Simulation summary

Si-rich a-SiN:H (13% H) containing one added Cu atom, most stable site in each amorphous cell, cell-averaged | r2SCAN+rVV10 on r2SCAN geometries (remark: not checked against measurements; the glass is a bond-switching model; the guest binds to a flaw of the glass in some cells) | ε(+/−) − E$_{v}$ 1.34 eV
GaN (gallium nitride) (P6$_{3}$mc), Ga-site Ca at the (11-20) prism-plane stacking fault, displacement vector 1/2[1-101], charge state -1 | r2SCAN (remark: not checked against measurements) | segregation energy at the site closest to the fault plane (negative = bound) -0.488 eV
aqueous conversion of [Hf(C6H5O7)(OH)3]²⁻ (distorted octahedral, singlet, ligand bound by 1 alcohol OH and 2 carboxyl O, protonated at coordinated alcohol O) to [Hf(C6H5O7)(OH)3]²⁻ (octahedral, singlet, ligand bound by 1 alcohol O and 2 carboxyl O, protonated at carboxyl O), ligand, in any protonation state: citrate | r2SCAN-D4/SMD//B3LYP-D4 with no outer waters (remark: not checked against measurements) | ΔG°(25 °C) -0.3 kJ/mol
interstitial Pb in amorphous Al$_{2}$O$_{3}$, net charge +1, Fermi energy at midgap, cell average over ground-state sites | DD-PBE0 on r2SCAN geometries (remark: not checked against measurements; a learned potential made the glass; the glass settled further in some cells) | E$_{sol}$ vs. isolated Pb atom -0.36 eV
aqueous [TiCl2(H2O)4]⁺, octahedral, doublet | B3LYP-D4/C-PCM with 12 explicit outer waters | mean distance from titanium to the coordinated chlorine atoms 2.389 Å | average Ti–O$_{w}$ bond distance 2.105 Å | no. of H-bonds donated to outer H₂O 8 | number of H-bonds accepted from outer-shell waters 3
amorphous indium gallium zinc oxide with an atomic ratio of In:Ga:Zn = 2:1:1, In atom (bonded to 6 O; 3.95 Å from the defect) at an O vacancy holding one H (charge -1; as H on metal; the missing O was bonded to 2 In and 1 Ga; nearest metals Ga at 1.5 Å, In at 1.7 Å, In at 2.3 Å, Ga at 3.8 Å and In at 3.9 Å) | LAK on r2SCAN geometries (remark: such values missed their lab check, which had only other elements; a learned potential made the glass; metals trap two of the electrons, and in HSE06 such forms are almost never as stable as charge +1) | nuclear quadrupole interaction constant C_Q(¹¹⁵In) 107 MHz
the aqueous cleavage of the Si-N bond of Si(NH2)2F-NHSiH3 (a cluster model of silicon nitride) by acetic acid, 3 further explicit waters, etchant at 1 mol/L, associative path | ωB97M-V/C-PCM//B3LYP-D4 (remark: this method missed its lab check; in ωB97M-V/SMD it lies below a neighboring minimum, so is no barrier from that side) | ΔG‡(TS2, H transfer) measured from the separated reactants at 25 °C 3.2 kJ/mol | ΔG (separated reactants → TS5, H transfer, T = 25 °C) 4.0 kJ/mol
SiCl$_{4}$/a-Si$_{3}$N$_{4}$ (4.3 NH$_{2}$ nm⁻², 4.3 NH nm⁻²), non-dissociative adsorption, θ = 0.86 nm⁻² | r2SCAN+rVV10 (remark: not checked against measurements; one small patch, and a learned potential made the glass; the surface is metastable, as it has a lower form; a bond of the surface opens) | adsorption energy, defined as E(adsorbate/surface) − E(surface) − E(free adsorbate) -0.96 eV
bare (100) face of TiN, F atom (in C5H2F5O2; bonded to C; one of 4 alike) of reacted hexafluoroacetylacetone (enol) (split into C5H2F5O2 (on Ti) and F (on Ti)), θ = 0.86 nm⁻² | r2SCAN ΔSCF on r2SCAN+rVV10 geometries (remark: not checked against measurements; other products may be lower) | core-level F 1s binding-energy shift (relative to F bonded to C in gaseous Hhfac, 1.32 Å from its heavy neighbour, after adding the adsorbate-free surface's work function) -2.68 eV | initial-state part of the F 1s shift (relative to F bonded to C in gaseous Hhfac, 1.32 Å from its heavy neighbour, after adding the adsorbate-free surface's work function) -0.98 eV | final-state (screening) part of the F 1s shift (relative to F bonded to C in gaseous Hhfac, 1.32 Å from its heavy neighbour, after adding the adsorbate-free surface's work function) -1.70 eV
P42/nmc tetragonal HfO$_{2}$ containing 6.25% lutetium and 6.25% niobium on the metal sites, σ = 0, single SQS configuration, Hf$_{28}$Lu$_{2}$Nb$_{2}$O$_{64}$ | r2SCAN+rVV10 | average Bader charge of Lu 2.24 e | average Bader charge of Hf 2.74 e | average Bader charge of Nb 2.85 e | average Bader charge of O -1.36 e
low-density amorphous structure of InGaZnO$_{4}$ at 5.53 grams per cubic centimetre, O atom (bonded to 2 Ga and 1 Zn at 1.82 to 1.96 Å), pristine structure from quench run 8 | r2SCAN (remark: such values missed their lab check; a learned potential made the glass) | C_Q(¹⁷O) 4.31 MHz | electric field gradient asymmetry parameter 0.71
reaction Al(EtCp)(CH3)* → Al(CH3)* + (EtCp)* on Al/Ir-terminated IrAl(110) | rev-vdW-DF2 | Al–C distance in the transition state, breaking bond 2.48 Å | ν‡ (magnitude of the imaginary frequency, fixed slab) 127 cm-1 | net atomic Bader charges summed over the adsorbate in the transition state 0.67 e | ZPE(TS) − ZPE(reactant state) -0.03 eV